[B2GP-PLYP-D3(BJ)//ωB97X-D3(BJ)] AlH3⁻ formation from gaseous AlH3(NH3) by electron-induced dipolar dissociation with loss of NH3⁺ (remark: not checked against measurements): Eth (thermochemical, 0 K) = 10.89 eV
[B2GP-PLYP-D3(BJ)//ωB97X-D3(BJ)] gas-phase TaCl4⁺ production via e⁻ + Ta(CF3)Cl4 → TaCl4⁺ + CF3 + 2e⁻ (remark: not checked against measurements): Eth (thermochemical, 0 K) = 9.21 eV
[CCSD(T)//ωB97X-D3(BJ)] gas-phase dissociative ionization e⁻ + SiMe3(iPr) → SiMe3⁺ + iPr + 2 e⁻ (remark: not checked against measurements): Eth (thermochemical, 0 K) = 9.91 eV
[PBE0-D3(BJ)//ωB97X-D3(BJ)] the gas-phase dissociative electron attachment e⁻ + SnCl3(NEtMe) → SnCl3 + NEtMe⁻ (remark: not checked against measurements): Eth (thermochemical, 0 K) = 1.84 eV
[B2GP-PLYP-D3(BJ)//ωB97X-D3(BJ)] gas-phase dissociative electron attachment e⁻ + RuCpH(CO)2 → RuH(CO)2 + Cp⁻ (remark: not checked against measurements): Eth (thermochemical, 0 K) = 3.16 eV
[PBE0-D3(BJ)//ωB97X-D3(BJ)] production of OH⁻ plus TaF2 by dissociative attachment of a free electron to vapor-phase TaF2(OH) (remark: not checked against measurements; a ground state's spin is unsure): Eth (thermochemical, 0 K) = 3.74 eV
[ωB97M-V//ωB97X-D3(BJ)] gas-phase dissociative electron attachment e⁻ + n-C5H12 → nPr⁻ + C2H5, parent molecule: pentane (remark: not checked against measurements): Eth (thermochemical, 0 K) = 3.78 eV
[B2GP-PLYP-D3(BJ)//ωB97X-D3(BJ)] ion-pair production in the gas phase (e + RuCl2(CO)4 → RuCl(CO)4⁺ + Cl⁻ + e) (remark: not checked against measurements): Eth (thermochemical, 0 K) = 7.22 eV
[r²SCAN-D4//ωB97X-D3(BJ)] formation of rearranged P(CF3)⁺ from P(CF3)2 by electron impact in the gas phase (other products: CF3 + 2e⁻) (remark: not checked against measurements): Eth (thermochemical, 0 K) = 10.75 eV
[r²SCAN-D4//ωB97X-D3(BJ)] gas-phase dissociative ionization e⁻ + GeH3Et → GeH2Et + H⁺ + 2 e⁻ (remark: not checked against measurements): Eth (thermochemical, 0 K) = 17.08 eV
[r²SCAN-D4//ωB97X-D3(BJ)] electron-attachment-induced fragmentation of vapor-phase SiFBr3 into SiBr3⁻ and neutral F (remark: not checked against measurements): Eth (thermochemical, 0 K) = 3.32 eV
[PBE0-D3(BJ)//ωB97X-D3(BJ)] gas-phase dissociative ionization e⁻ + Al(MeCp) → Al⁺ + MeCp + 2 e⁻ (remark: not checked against measurements): Eth (thermochemical, 0 K) = 9.96 eV
[ωB97M-V//ωB97X-D3(BJ)] gas-phase dissociative ionization e⁻ + SiBr(NMe2)3 → SiBr(NMe2)2 + NMe2⁺ + 2 e⁻ (remark: not checked against measurements; a ground state's spin is unsure; the ion is taken intact, though it has a lower isomer): Eth (thermochemical, 0 K) = 13.06 eV
[CCSD(T)//ωB97X-D3(BJ)] gas-phase dissociative electron attachment e⁻ + GaH2(OEt) → GaH2⁻ + OEt (remark: not checked against measurements; a structure keeps a stray imaginary mode): Eth (thermochemical, 0 K) = 2.94 eV
[r²SCAN-D4//ωB97X-D3(BJ)] gas-phase ion-pair formation e⁻ + GaMe(CF3) → GaMe⁺ + CF3⁻ + e⁻ (remark: not checked against measurements): Eth (thermochemical, 0 K) = 7.68 eV
[CCSD(T)//ωB97X-D3(BJ)] electron-induced dipolar dissociation of gaseous SnClI2 into Cl⁻ and rearranged SnI2⁺ (remark: not checked against measurements): Eth (thermochemical, 0 K) = 7.28 eV
[B2GP-PLYP-D3(BJ)//ωB97X-D3(BJ)] the gas-phase dissociative electron attachment e⁻ + MgCpBr → MgCp⁻ + Br (remark: not checked against measurements): Eth (thermochemical, 0 K) = 3.32 eV
[CCSD(T)//ωB97X-D3(BJ)] gas-phase ion-pair formation e⁻ + Pt(PMe3) → Pt⁻ + PMe3⁺ + e⁻ (remark: not checked against measurements; includes a large, rough spin-orbit shift): Eth (thermochemical, 0 K) = 9.06 eV
[r²SCAN-D4//ωB97X-D3(BJ)] gas-phase ion-pair formation e⁻ + Rh(iPr-amd) → Rh⁻ + iPr-amd⁺ (rearranged) + e⁻, iPr-amd: N,N'-diisopropylacetamidinato (remark: not checked against measurements; a ground state's spin is unsure; an atom's spin-orbit lowering may be too small): Eth (thermochemical, 0 K) = 7.66 eV
[r²SCAN-D4//ωB97X-D3(BJ)] BiH + H⁺ + 2e⁻ channel in the electron ionization of gas-phase BiH2 (remark: not checked against measurements): Eth (thermochemical, 0 K) = 15.73 eV
[CCSD(T)//ωB97X-D3(BJ)] the gas-phase dissociative ionization e⁻ + MnS2 → MnS + S⁺ + 2 e⁻ (remark: not checked against measurements): Eth (thermochemical, 0 K) = 13.07 eV
[r²SCAN-D4//ωB97X-D3(BJ)] gas-phase dissociative ionization e⁻ + ZnMe(Me-amd) → ZnMe⁺ + Me-amd + 2 e⁻, Me-amd: N,N'-dimethylacetamidinato (remark: not checked against measurements): Eth (thermochemical, 0 K) = 10.90 eV
[PBE0-D3(BJ)//ωB97X-D3(BJ)] ion-pair production in the gas phase (e + ZnCl2(C2H4) → ZnCl(C2H4)⁺ + Cl⁻ + e) (remark: not checked against measurements): Eth (thermochemical, 0 K) = 7.48 eV
[CCSD(T)//ωB97X-D3(BJ)] MnO2Cl + O⁺ + 2e⁻ channel in the electron ionization of gas-phase MnO3Cl (remark: not checked against measurements; some of this molecule's thresholds have a large triples correction; a ground state's spin is unsure; spin-contaminated): Eth (thermochemical, 0 K) = 17.25 eV